Calculated properties

crystal, symmetry, system, functional, remark, formation energy [eV/atom]
Ti0.767Sc0.233N, Fm-3m, random alloy, r2SCAN, "Its Ti was calculated without spin, though such an ion may have a moment. In our three tests the state with spin was the lower, so these values may be a wrong state's", -1.99
Bi3Te2S, P-3m1, -, r2SCAN+rVV10, -, -0.23
AgAl0.1Ga0.9O2, R-3m, random alloy, r2SCAN, -, -1.50
VCrWO6, P42/mnm, random alloy, r2SCAN+U, -, -2.37
BaMnFeF7, P21/c, -, r2SCAN+U, -, -3.25
Mo2As3, C2/m, -, r2SCAN, -, -0.30
NiZrSnS3, P21/m, -, r2SCAN+rVV10, -, -1.03
chalcopyrite magnesium germanium phosphide, -, -, r2SCAN, -, -0.40
Zr1.5Sc1.5Fe2Si3, Cmcm, random alloy, r2SCAN, -, -0.70
LaSc0.75V0.25O3, Pnma, random alloy, r2SCAN+U, -, -3.75
LaBi0.5Te0.5, Fm-3m, random alloy, r2SCAN+rVV10, -, -1.59
Cu2GeSe1.467S1.533, Imm2, random alloy, r2SCAN, -, -0.34
Nb2CP MAX phase, -, -, r2SCAN, -, -0.89
Sc3S4, C2/m, -, r2SCAN, -, -2.22
Al2Mo5W, P-4m2, -, r2SCAN, -, -0.23
CuIn0.5Al0.5Te2, I-42d, random alloy, r2SCAN+rVV10, -, -0.36
La0.5Y1.5O3, Ia-3, random alloy, r2SCAN, -, -3.80
Bi2O2Te0.5Se0.5, I4/mmm, random alloy, r2SCAN, "The cell didn't keep the structure that is given, since the atoms of one kind of site moved 0.09 Å together, so its values are those of a distorted form", -0.99
Pt3Ge0.5Ga0.5, I4/mcm, random alloy, r2SCAN, "The cell didn't keep the structure that is given, since the atoms of one kind of site moved 0.10 Å together, so its values are those of a distorted form", -0.40
C8H6CdCl2N4, Cmcm, -, r2SCAN+rVV10, -, -0.08
HfNa2I6, R-3, -, r2SCAN+rVV10, -, -1.23
Ba2PtIn, Cm, -, r2SCAN+rVV10, -, -0.62
Nb16Li15O48, R3, -, r2SCAN, -, -2.76
Nb0.767Fe0.233B, Cmcm, random alloy, r2SCAN, -, -0.62